Calculations on yttrium-doped wurtzite Ga₀.₇₅Sc₀.₂₅N (4.17% of cation sites) (stress-free, one quasi-random Ga34Sc12Y2N48 cell, uniform polarization reversal through the layered hexagonal structure) with PBEsol (remark: not checked against measurements) yield a switching barrier of 221.7 meV per formula unit and an energy of the reversed state relative to the start, with the dopants left in place of 3.4 meV per formula unit. With r²SCAN+rVV10, we obtain for polar orthorhombic (Pca21) Hf0.5Zr0.5O2 with Ce on 6.25% of the cation sites ((001) film at 0% biaxial strain, one quasi-random Hf15Zr15Ce2O64 cell, uniform polarization reversal with the polar and spacer layers swapping roles) (remark: not checked against measurements) a switching barrier of 53.0 meV per formula unit, an energy of the reversed state relative to the start, with the dopants left in place of -0.3 meV per formula unit and a spontaneous polarization (half the charge switched along c) of 51.3 μC/cm². Calculations on yttrium-doped wurtzite Al₀.₆₇Sc₀.₃₃N (8.33% of cation sites) ((0001) film at +1% biaxial strain, one quasi-random Al28Sc16Y4N48 cell, lowest unconstrained path found for polarization reversal in 48 formula units) with r2SCAN (remark: not checked against measurements) yield a switching barrier of 53.5 meV per formula unit. With r2SCAN, we obtain for gallium-doped wurtzite Al₀.₇₅Sc₀.₂₅N (33.3% of cation sites) (stress-free, one quasi-random Al20Ga16Sc12N48 cell, uniform polarization reversal through the layered hexagonal structure) (remark: not checked against measurements) a switching barrier of 214.1 meV per formula unit and an energy of the reversed state relative to the start, with the dopants left in place of 3.5 meV per formula unit. Calculations on the polar o-phase of Hf₀.₅Zr₀.₅O₂ (space group Pca2_1) doped with Nb at 12.5% of cation sites and charge-balanced by vacancies on 3.12% of cation sites (stress-free, one quasi-random Zr14Hf13Nb4O64 cell, lowest unconstrained path found for polarization reversal in 32 formula units) with r²SCAN+rVV10 (remark: not checked against measurements) yield a switching barrier of 42.3 meV per formula unit. With r²SCAN+rVV10, we obtain for gallium-doped wurtzite Al₀.₆₇Sc₀.₃₃N (8.33% of cation sites) (stress-free, one quasi-random Al28Sc16Ga4N48 cell, lowest unconstrained path found for polarization reversal in 48 formula units) (remark: not checked against measurements) a switching barrier of 65.6 meV per formula unit. With LDA, we obtain for gallium-doped wurtzite Al₀.₆₇Sc₀.₃₃N (8.33% of cation sites) ((0001) film at -3% biaxial strain, one quasi-random Al28Sc16Ga4N48 cell, lowest unconstrained path found for polarization reversal in 48 formula units) (remark: not checked against measurements) a switching barrier of 76.1 meV per formula unit. Calculations on lutetium-doped wurtzite AlN (33.3% of cation sites) ((0001) film at 0% biaxial strain, one quasi-random Al32Lu16N48 cell, lowest unconstrained path found for polarization reversal in 48 formula units) with HSE06 on r²SCAN+rVV10 geometries (remark: not checked against measurements) yield a switching barrier of 39.6 meV per formula unit. Calculations on Ca-doped polar orthorhombic ZrO₂ (Pca2₁) with Ca on 3.12% of cation sites and charge-compensating vacancies on 1.56% of O sites ((111) film at +2% biaxial strain, one quasi-random Zr31CaO63 cell, lowest unconstrained path found for polarization reversal in 32 formula units) with PBEsol (remark: not checked against measurements) yield a switching barrier of 13.0 meV per formula unit. Calculations on Sr-doped polar orthorhombic HfO₂ (Pca2₁) with Sr on 3.12% of cation sites and charge-compensating vacancies on 1.56% of O sites ((001) film at 0% biaxial strain, one quasi-random Hf31SrO63 cell, uniform polarization reversal with the polar and spacer layers swapping roles) with PBEsol (remark: not checked against measurements) yield a switching barrier of 49.1 meV per formula unit, an energy of the reversed state relative to the start, with the dopants left in place of 20.8 meV per formula unit and a spontaneous polarization (half the charge switched along c) of 49.9 μC/cm². With r²SCAN+rVV10, we obtain for yttrium-doped wurtzite Al₀.₇₅Sc₀.₂₅N (4.17% of cation sites) (stress-free, one quasi-random Al34Sc12Y2N48 cell, uniform polarization reversal through the layered hexagonal structure) (remark: not checked against measurements) a switching barrier of 130.9 meV per formula unit and an energy of the reversed state relative to the start, with the dopants left in place of 7.6 meV per formula unit. With r2SCAN, we obtain for polar orthorhombic (Pca21) ZrO2 with Nb on 12.5% of the cation sites and compensating vacancies on 3.12% of the cation sites (stress-free, one quasi-random Zr27Nb4O64 cell, uniform polarization reversal with the polar and spacer layers swapping roles) (remark: not checked against measurements) a switching barrier of 36.7 meV per formula unit, an energy of the reversed state relative to the start, with the dopants left in place of 11.5 meV per formula unit and a spontaneous polarization (half the charge switched along c) of 52.5 μC/cm². With r2SCAN, we obtain for Bi-doped polar orthorhombic ZrO₂ (Pca2₁) with Bi on 6.25% of cation sites and charge-compensating vacancies on 1.56% of O sites (stress-free, one quasi-random Zr30Bi2O63 cell, uniform polarization reversal with oxygen crossing the cation planes, through Pbcm) (remark: not checked against measurements) a switching barrier of 138.9 meV per formula unit, an energy of the reversed state relative to the start, with the dopants left in place of 1.8 meV per formula unit and a spontaneous polarization (half the charge switched along c) of 67.7 μC/cm². With r²SCAN+rVV10, we obtain for polar orthorhombic (Pca21) HfO2 with Ti on 6.25% of the cation sites ((111) film at -1% biaxial strain, one quasi-random Hf30Ti2O64 cell, uniform polarization reversal with oxygen crossing the cation planes, through Pbcm) (remark: not checked against measurements) a switching barrier of 145.4 meV per formula unit, an energy of the reversed state relative to the start, with the dopants left in place of -1.6 meV per formula unit, a spontaneous polarization (half the charge switched along c) of 67.3 μC/cm² and a spontaneous polarization (normal to the film) of 39.7 μC/cm². Calculations on wurtzite GaN with Sc on 8.33% of the cation sites ((0001) film at +2% biaxial strain, one quasi-random Ga44Sc4N48 cell, uniform polarization reversal through the layered hexagonal structure) with r²SCAN+rVV10 (remark: not checked against measurements) yield a switching barrier of 414.0 meV per formula unit and an energy of the reversed state relative to the start, with the dopants left in place of 0.0 meV per formula unit. With LDA, we obtain for polar orthorhombic (Pca21) Hf0.5Zr0.5O2 with La on 6.25% of the cation sites, Ti on 3.12% of the cation sites and compensating vacancies on 1.56% of the O sites (stress-free, one quasi-random Zr15Hf14La2TiO63 cell, lowest unconstrained path found for polarization reversal in 32 formula units) (remark: not checked against measurements) a switching barrier of 17.7 meV per formula unit.